Computed values

cubic In$_{2}$O$_{3}$ (Ia-3) doped with 1.9×10²¹ cm⁻³ Cl (4.17% of the O sites), periodic array of neutral dopants, at the undoped r2SCAN lattice, no spin-orbit coupling | HSE06 on r²SCAN geometries (remark: not checked against measurements) | energy shift of the top of the valence band on doping, with the cores of the host atoms lined up -0.064 eV | band-unfolding weight of the VBM state 95 % | projection of the VBM state onto Cl 2.0 % | shift of the conduction band minimum on doping, referenced to the host atomic cores -0.188 eV | unfolded spectral weight of the conduction band minimum 97 % | proportion of the CBM wavefunction residing on Cl 1.7 %
amorphous Si$_{3}$N$_{4}$ surface with 4.3 F/nm² and 4.3 NH/nm², etch step (*N)SiF3 + FNO(g) → *N(NO) + SiF4(g) (FNO breaking the last Si-N back bond; once the site has reacted with 2 HF), at the Si that starts bonded to F at 1.57, F at 1.58, F at 1.58 and N at 1.67 Å, whose 1.67 Å bond breaks, 1.16 nm² cell | rev-vdW-DF2//r²SCAN+rVV10 (remark: r2SCAN+rVV10 missed its lab check on barriers; a lower path may exist; its edge-sharing tetrahedra may be unusually reactive; one patch of a glass that a learned potential made; one site of one small amorphous model; the surface is metastable, as it has a lower form) | forward barrier from the adsorbed state 0.46 eV | E(TS) − E(separated reactants) 0.04 eV | E(TS) − E(adsorbed products) 1.15 eV | overall activation barrier including desorption (largest uphill energy difference from any state to a later one) 0.46 eV
amorphous InGaZnO_x (In/Ga/Zn molar ratio 4/1/1), Zn atom (bonded to 5 O at 2.02 to 2.22 Å) (the lower in coupling of 2 such), defect-free, quenched sample 4 | HSE06 on r²SCAN geometries (remark: such values missed their lab check; a learned potential made the glass) | ⁶⁷Zn NQCC (C_Q) -7.7 MHz
surface reaction Mo(C$_{6}$H$_{6}$)(CO)_ads → Mo(C$_{6}$H$_{6}$)_ads + CO_ads on Mo(110) with an O precoverage of 8.0 × 10¹⁴ atoms/cm², 1.12 nm² cell | harmonic transition-state theory on r²SCAN+rVV10//rev-vdW-DF2 (remark: the same calculation in rev-vdW-DF2 missed its lab check on clean surfaces' barriers; the layer rearranges into a higher form than its reference, and a lower one may exist; the barrier may be too high, as the path starts above the reactants' lowest state) | log10 of the rate constant of the forward reaction in s⁻¹ at 200 °C -0.6 | log10 of the rate constant of the forward reaction in s⁻¹ at 300 °C 1.6 | log10 of the rate constant of the forward reaction in s⁻¹ at 400 °C 3.2
clean W(110), MoOCl4 adsorbed on a full inhibitor layer of 3-hexyne (bound by hexyne → C6H9* + ½ H2; 3.4 per nm²), 1.48 nm² cell, gas at 10 Pa | transition-state theory on rev-vdW-DF2//r²SCAN+rVV10 (remark: not checked against measurements; each molecule is taken to wait as the bound ion; the adsorbed precursor is ionized, so this holds only at about one per cell; with estimated vibrations) | log10 of the fractional coverage of physisorbed or chemisorbed intact molecules in equilibrium with the gas at 400 °C, not counting reactions -3.0
clean Si-Co-Si trilayer-terminated CoSi$_{2}$(111), C atom (bonded to 3 H and C; C-C 1.53 Å; one of 2 alike) of intact adsorbed AlEt3, coverage 0.91 per nm² | RPBE ΔSCF on r²SCAN+rVV10 geometries (remark: its lab check passed, but had no case like this; at best metastable, as a reacted form is lower) | C 1s binding energy (referenced to the Fermi level, calibrated to one measured line) 283.99 eV
rutile-type TiO$_{2}$ with 1 Al on the Ti sublattice and 1 F on the O sublattice per 8-formula-unit cell, lowest arrangement found, (110) film at -2% biaxial strain, space group Cm, the ideal rutile cell's axes a ≤ b, single domain at 0 K and fixed strain | DFT-PBEsol (remark: the same calculation in r2SCAN+rVV10 missed its lab check; the cell is polar, so this may be a frozen ferroelectric's response; undoped rutile TiO2 comes out much too soft) | directionally averaged static relative permittivity ε$_{r}$ 56.4 | out-of-plane static dielectric constant 78.3 | total (electronic + ionic) dielectric constant along a 57.5 | static relative permittivity along the b axis 57.5 | static dielectric constant along c 54.1
first saddle point on the reaction path for Si–O bond rupture by H$_{2}$SO$_{4}$ in water-solvated Si(OH)F$_{2}$-OSiH$_{3}$ (cluster model for SiO$_{2}$), 3 further explicit waters, etchant at 1 mol/L, its parts already together, associative path; at this point: Si-O forms | B3LYP-D4/C-PCM | interatomic distance r(Si-O) for the bond to the departing group 1.609 Å | imag. freq. (abs. value) 129 cm⁻¹ | incipient Si–O bond length 2.247 Å | entering group–reaction centre–leaving group angle 82 deg
monoclinic HfO$_{2}$, vanadium-on-Hf substitution, net spin 2 μB at charge -1 and 3 μB at charge -2 | HISS (remark: the host also self-traps holes; such values missed their lab check) | vertical luminescence energy for valence-band hole capture, initial defect charge -2 3.93 eV | optical ionization energy (vertical) for hole detrapping from charge -1 6.32 eV
lone iridium atom on a free-standing one-layer 1H-WS$_{2}$ membrane with a top-side S vacancy dimer | HSE06+rVV10 on r²SCAN+rVV10 geometries (remark: the same calculation in r2SCAN+rVV10 missed its lab check; the highest hop lies on one face, not in the crossing) | saddle-point energy for permeation relative to the free atom -1.56 eV | saddle-point energy for permeation through the sheet, relative to an adatom on the pristine sheet 1.13 eV
α-quartz SiO2 (space group P3221), C on O's site, charge +1, spin 1/2, about C1 symmetry, nucleus: Si with 3 O at 1.61 to 1.64 Å and 1 C at 1.85 Å, 1.85 Å from the atom with the most spin | DD-PBE0 on HSE06 geometries (remark: this charge is never the stable one; the isotropic part lacks core polarization) | A$_{iso}$(²⁹Si) 39.4 MHz | ²⁹Si dipolar hyperfine coupling T (A∥ = a$_{iso}$ + 2T) -2.78 MHz
the gas-phase dissociative ionization e⁻ + HfCl3(OSiMe3) → HfCl2(OSiMe3)⁺ (rearranged) + Cl + 2 e⁻ | ωB97M-V//ωB97X-D3(BJ) (remark: not checked against measurements) | thermodynamic threshold (T = 0 K) 11.79 eV
hydroxylated (010) surface of β-Ga$_{2}$O$_{3}$ with terminal and bridging OH densities of 5.8 and 5.8 nm⁻², respectively, reaction O-H* + InMe2(dmp) → O-InMe(dmp)* + CH4 (first ligand exchange; dmp = 3-dimethylaminopropyl), 1.37 nm² cell | rev-vdW-DF2//r²SCAN+rVV10 (remark: r2SCAN+rVV10 missed its lab check on barriers; a higher saddle may lie on the way; a lower path may exist) | E$_{a}$ (relative to the adsorbed state) 0.59 eV | apparent activation energy (TS relative to the separated reactants) -0.11 eV | overall barrier height, largest energy difference between any state and a later, higher one, counting desorption 0.59 eV
hydroxylated MgO(111) with 13.1 μ-OH per nm², reaction O-H* + HfCl4 → O-HfCl3* + HCl (first ligand exchange), 0.91 nm² cell | RPBE//r²SCAN+rVV10 (remark: not checked against measurements) | adsorption energy of the reactant before it reacts (negative values mean binding) -0.66 eV | reaction energy from separated reactants to separated products -0.88 eV | energy of reaction from isolated reactants to adsorbed products, before any product desorbs -0.93 eV | energy required to desorb the gaseous product 0.05 eV
amorphous InGaZnO_x (In/Ga/Zn molar ratio 1/2/1), In atom (neighbours O at 2.08, 2.11, 2.13, 2.15 and 2.19 Å; nearest metal Ga at 3.14 Å; 5.27 Å from the defect) at an O vacancy (charge +1; the missing O was bonded to 2 Ga and 1 Zn; nearest metals Zn at 1.8 Å, Ga at 1.9 Å, Ga at 2.3 Å, Ga at 2.9 Å and Ga at 3.6 Å) | HSE06 on r²SCAN geometries (remark: not checked against measurements; a learned potential made the glass; this method's Ga and In couplings were 30 to 70% too small in two measured radicals; the isotropic part lacks core polarization; this form is never the stable one in HSE06) | ¹¹⁵In isotropic hyperfine coupling constant 140 MHz | principal value of A(¹¹⁵In) with the smallest magnitude 133 MHz | second-strongest principal hyperfine coupling to the indium-115 nucleus 134 MHz | largest-magnitude eigenvalue of the In-115 hyperfine matrix 152 MHz
amorphous InGaZnO4 of low density (5.24 g/cm³), O atom (bonded to 1 Ga and 2 Zn at 1.81 to 1.93 Å), defect-free, quenched sample 6 | DFT-r2SCAN (remark: such values missed their lab check; a learned potential made the glass) | ¹⁷O quadrupole coupling C_Q (eQV_zz/h) 4.82 MHz | asymmetry parameter of the nuclear quadrupole interaction 0.49
3C-SiC (space group F-43m) doped with 1.5×10²¹ cm⁻³ N occupying 3.12% of the C sites, periodic array of neutral dopants, at the undoped r2SCAN lattice, no spin-orbit coupling | HSE06 on r²SCAN geometries (remark: not checked against measurements) | energy shift of the top of the valence band on doping, with the cores of the host atoms lined up -0.075 eV | band-unfolding weight of the VBM state 98 % | projection of the VBM state onto N 1.1 % | shift of the conduction band minimum on doping, referenced to the host atomic cores -0.099 eV | unfolded spectral weight of the conduction band minimum 99 % | proportion of the CBM wavefunction residing on N 1.4 %
Zn,O-codoped wurtzite Al$_{0.67}$Sc$_{0.33}$N with 8.33% of the cation sites occupied by Zn and 8.33% of the anion sites by O, stress-free, one quasi-random Al28Sc16Zn4N44O4 cell | DFT-r2SCAN (remark: not checked against measurements) | a-axis lattice parameter 3.286 Å | unit-cell dimension along the c axis 4.969 Å
clean Si(001)-2×1, reaction Si2H6(g) → Si2H5* + H* (dissociative adsorption) at neighbouring atoms of two dimers in one row (bare Ge and bare Ge), 2.36 nm² cell | transition-state theory on r²SCAN+rVV10 (remark: this method missed its lab check on barriers; a state with two lone dangling bonds may have a lower, spin-polarized form) | log rate (base 10, s⁻¹ per free site) with the gas at 1 Torr as the initial state, at 400 °C 1.9 | log rate (base 10, s⁻¹ per free site) with the gas at 1 Torr as the initial state, at 600 °C 1.8 | log rate (base 10, s⁻¹ per free site) with the gas at 1 Torr as the initial state, at 800 °C 1.9 | log rate (base 10, s⁻¹ per free site) with the gas at 1 Torr as the initial state, at 1000 °C 1.9 | log10 of the rate constant in s⁻¹ from the adsorbed state at 400 °C 8.3 | log10 of the rate constant in s⁻¹ from the adsorbed state at 600 °C 9.1
aqueous cleavage of the In-N bond of [In(OH)3-NH2]⁻ (a cluster model of InN in an alkali) by acid hydrolysis with H3O⁺, 3 further explicit waters, etchant at 1 mol/L, hydrolysis | B3LYP-D4/C-PCM (remark: this method missed its lab check; the metal has fewer neighbors than in many solids, so may react far more easily than its film; the metal may hold too few waters; ωB97M-V's barriers on metals are below measured ones) | Gibbs free energy increase at 25 °C between the two points that define the ωB97M-V barrier 44.2 kJ mol⁻¹
wurtzite GaN with Si on 18.8% of the cation sites and compensating vacancies on 6.25% of the cation sites, stress-free, one quasi-random Ga36Si9N48 cell, lowest unconstrained path found for polarization reversal in 48 formula units | HSE06 on r²SCAN+rVV10 geometries (remark: not checked against measurements) | polarization switching barrier 90.2 meV per formula unit
4H-SiC, As-on-Si substitution adjacent to interstitial O, 4H polytype, charge +1, on the Si site with 4 C at 1.88 to 1.89 Å and the C site with 4 Si at 1.88 to 1.90 Å, atom: C with 1 O at 1.38 Å, 2 Si at 1.85 to 1.89 Å and 1 As at 1.89 Å, 1.4 Å from the defect | PBEsol ΔSCF on r²SCAN geometries (remark: such values missed their lab check) | C 1s core-level shift relative to the same site in the perfect crystal 2.13 eV | C 1s core-level binding energy shift relative to the average over C sites in the perfect crystal 2.10 eV
gas-phase dissociative ionization e⁻ + Sn(CH2Ph)Cl3 → Sn(CH2Ph)Cl2 + Cl⁺ + 2 e⁻ | ωB97M-V//ωB97X-D3(BJ) (remark: not checked against measurements) | thermodynamic threshold (T = 0 K) 16.67 eV
the reaction TaF5(g) + 5 AlI3(g) → Ta(s) + 5 AlFI2(g) + 5/2 I2(g) | RPBE//rev-vdW-DF2 (remark: this method missed its lab check, putting depositions too far uphill) | electronic energy of reaction 4.06 eV | free energy change of the reaction at 200 °C, 1 bar of each gas 2.93 eV | free energy change of the reaction at 300 °C, 1 bar of each gas 2.70 eV | free energy change of the reaction at 400 °C, 1 bar of each gas 2.48 eV